First-principles data

Compound	Symmetry	Case	Method	Remark	Change in charged-state formation energy at E<sub>F</sub> = VBM, q = -1, hydrostatic ΔV/V = -1.5% [meV]	Change in charged-state formation energy at E<sub>F</sub> = VBM, q = -1, hydrostatic ΔV/V = +1.5% [meV]	E<sub>form</sub>(ε<sub>biax</sub> = -2%) − E<sub>form</sub>(ε<sub>biax</sub> = 0), (001) plane, q = -1, E<sub>F</sub> = E<sub>V</sub> [meV]	E<sub>form</sub>(ε<sub>biax</sub> = +2%) − E<sub>form</sub>(ε<sub>biax</sub> = 0), (001) plane, q = -1, E<sub>F</sub> = E<sub>V</sub> [meV]	Strain-induced shift in formation energy for charge state q = -1 with E<sub>F</sub> at the valence band maximum, uniaxial stress along [100], ε = -1% [meV]	Strain-induced shift in formation energy for charge state q = -1 with E<sub>F</sub> at the valence band maximum, uniaxial stress along [100], ε = +1% [meV]
monoclinic zirconium dioxide	#14	complex of Y substituting for Zr and Nb substituting for Zr, energetically preferred configuration in each charge state	HSE	the supercell may bias an open shell's anisotropy; not checked against measurements	83	-70	237	-203	60	-62